Compound; System; Functional; Remark; Reaction energy from total electronic energies [eV]; Reaction free energy at 200 °C with each gas at 1 bar [eV]; Reaction free energy at 300 °C with each gas at 1 bar [eV]; Reaction free energy at 400 °C with each gas at 1 bar [eV]
reaction Mo(acac)3(g) + 6 O3(g) → Mo(s) + 9 CO2(g) + 6 CO(g) + 21/2 H2(g); acac: acetylacetonate; RPBE//rev-vdW-DF2; this method missed its lab check, putting depositions too far uphill; -35.21; -49.29; -51.77; -54.26
the reaction Ru(CH3)Cp(CO)2(g) + (CH3)3CNH2(g) → Ru(s) + 9/2 C2H4(g) + HCN(g) + 2 CO(g); -; r2SCAN+rVV10//rev-vdW-DF2; this method missed its lab check, putting depositions too far uphill; 6.77; 2.16; 1.30; 0.46